Calculated properties

| Compound | Space group | Case | Theory | Remark | Surface energy [J/m²] |
|---|---|---|---|---|---|
| (331)-oriented Cu₂S₃ surface | Fdd2 | - | r²SCAN+rVV10 | may be polar | 0.41 |
| (11-21)-oriented HfReSi surface | P-62m | - | DFT-r2SCAN | - | 2.72 |
| (110)-oriented BaBi₃ surface | Pm-3m | - | r²SCAN+rVV10 | - | 0.49 |
| (20-21)-oriented Nb₂Fe₃Co surface | P6₃/mmc | - | DFT-r2SCAN | - | 2.69 |
| (110)-oriented ordered Mg₀.₅Cd₀.₅SnAs₂ surface | I-4 | - | r²SCAN+rVV10 | - | 0.73 |
| (100)-oriented Fe₁₃Rh₃ surface | P4/mmm | - | DFT-r2SCAN | - | 2.56 |
| (11-22)-oriented Rb₂S₂ surface | P-62m | - | r²SCAN+rVV10 | may be polar | 0.39 |
| (012)-oriented CsAuTe surface | Pmma | - | r²SCAN+rVV10 | - | 0.28 |
| (101)-oriented BiScO₄ surface | P2/c | - | r²SCAN+rVV10 | - | 1.27 |
| (01-11)-oriented Fe₂Ga₃ surface | P-3m1 | - | DFT-r2SCAN | - | 1.38 |
| La2BiN | P4/nmm | (001) surface | r²SCAN+rVV10 | - | 0.45 |
| Ti3NbC | C2/m | (10-2) surface | DFT-r2SCAN | - | 2.05 |